- Xe + Os system (two neutral atoms in free space), lowest-energy state found, with respect to the isolated atoms: scalar-relativistic MP2 (remark: not checked against measurements) two-body interaction energy at 1.1 Å separation 215.3 eV
- gas-phase dissociation BiPh3 → BiPh2 + Ph: ωB97M-V//ωB97X-D3(BJ) (remark: not checked against measurements) 0 K bond dissociation energy 2.69 eV